DFT results

crystal; symmetry; case; method; remark; result
gallium aluminum antimonide (Ga5Al3Sb8); Amm2, orthorhombic; substitutional Si impurity at the Al site (site 2 of 2), substitution level 1/6; DFT (r2SCAN); -; "lattice constant a 4.369 Å; lattice constant b 17.41 Å; lattice constant c 12.28 Å; mean distance from the doped site to its 4 nearest neighbours 2.651 Å; change in volume per atom 0.387 %"
Hf2S3Se; -; neutral Hf vacancy (next to 3 S and 3 Se) in a sheet, 36-atom cell; DFT (r2SCAN); doubtful: the moment doesn't fit the electron count, so bands are partly filled on this k-mesh; "net spin moment of the cell 1.499 μB; largest spin moment on one atom 0.606 μB"
CaMgLaAg intermetallic; P4mm, tetragonal; neutral vacancy on the Ca sublattice, relative to the pure elements, supercell of 32 atoms; PET-OMat-S (machine-learned potential); -; formation energy 1.33 eV
titanium mercury bromide (Ti2HgBr4); C2/m, monoclinic; (0 1 0) surface, 8.6 Å thick; DFT (r2SCAN); -; electron affinity 4.06 eV
CoNi4Cu3 intermetallic; P3m1, trigonal; -; DFT (r2SCAN); -; calculated band gap 0.00 eV
molybdenum ruthenium silicide (MoRu3Si2); -; (110) slab, slab thickness of about 8 Å, indexed in the ordered cell, Ru atoms nearest the surface replaced with Co; hybrid DFT (HSE06); -; work function 4.70 eV
TiBi2 intermetallic; Fddd, orthorhombic; (1 0 0) surface, 5.7 Å thick; rev-vdW-DF2; -; density of states within about 0.2 eV of the Fermi level 0.689 states/eV per atom
Mg2Au2Ag intermetallic; P4/mbm, tetragonal; neutral vacancy on the Au sublattice, relative to the pure elements, supercell of 30 atoms; PET-OMat-S (machine-learned potential); -; formation energy 0.96 eV
ScGeBiTe4; -; Cl substituting for Te (next to 3 Bi) in a sheet, 1 in 16; DFT-PBEsol; doubtful; work function 4.92 eV
titanium cobalt phosphide (TiCo6P4); P-6m2, hexagonal; substitutional Cl impurity at the P site (6-fold site), substitution level 1/12; PET-OMAD-S (machine-learned potential); -; substitution energy 2.95 eV
1T-SiTe2; P-3m1; Cl substituting for Te, 1 in 18; rev-vdW-DF2; -; substitution energy -1.27 eV
Cu5In intermetallic; P-62m, hexagonal; substitutional Cd impurity at the In site, substitution level 1/6; DFT-PBEsol; doubtful; substitution energy 0.14 eV
V5Al intermetallic; Cmmm, orthorhombic; -; HSE12s; -; density of states within about 0.2 eV of the Fermi level 0.608 states/eV per atom
Ru2Co3; C2/m; (100) surface, 10.9 Å film; DFT-PBEsol; doubtful; surface energy 3.23 J/m2
zirconium iron copper phosphide (Zr3Fe2Cu2P4); P-3m1, trigonal; substitutional Ta impurity at the Zr site (next to 6 Cu and 6 P), substitution level 1/9; WC; doubtful: it includes the strain energy of another functional's geometry; substitution energy 2.13 eV
Ge2HfTiO6; R3m; neutral Ge vacancy (site 2 of 2), 40-atom cell; r2SCANh+SOC; -; "calculated widest gap near the Fermi level 2.625 eV; calculated gap between filled and empty levels 2.625 eV"
Zr5ZnSn3 intermetallic; P6_3/mcm, hexagonal; substitutional Ga impurity at the Sn site, substitution level 1/12; DFT (r2SCAN); -; "lattice constant a 8.645 Å; lattice constant c 5.888 Å; mean distance from the doped site to its 9 nearest neighbours 2.977 Å; change in volume per atom -0.693 %"
IrS2O8; C2/m, monoclinic; -; r2SCAN50; doubtful; calculated widest gap near the Fermi level 5.080 eV
In3PSb2; P-3m1, trigonal; (11-20) surface, 8.0 Å thick; DFT-PBEsol; -; surface energy 0.55 J/m2
manganese platinum germanide (MnPt7Ge2); I4/mmm, tetragonal; (1 0 0) surface, 7.9 Å thick; hybrid DFT (HSE06); -; work function 5.11 eV
Cr4PtRh11 intermetallic; I4/mmm, tetragonal; -; vdW-DF-cx; -; "density of states within about 0.4 eV of the Fermi level 1.055 states/eV per atom; spin polarisation near the Fermi level 32.74 %; largest spin moment on one atom 2.039 μB"
hafnium rhodium arsenide (HfRhAs); Pnma, orthorhombic; substitutional Si impurity at the As site, substitution level 1/8; hybrid DFT (HSE06); -; density of states within about 0.4 eV of the Fermi level 0.251 states/eV per atom
Nb8Rh intermetallic; I4/mmm, tetragonal; (1 1 0) surface, 20.5 Å thick; DFT (r2SCAN); -; surface energy 2.53 J/m2
indium gallium aluminum phosphide (In3Ga3AlP7); R3m, rhombohedral; substitutional Cd impurity at the In site (site 3 of 3), substitution level 1/9; hybrid DFT (HSE06); doubtful: it includes the strain energy of another functional's geometry; substitution energy 1.35 eV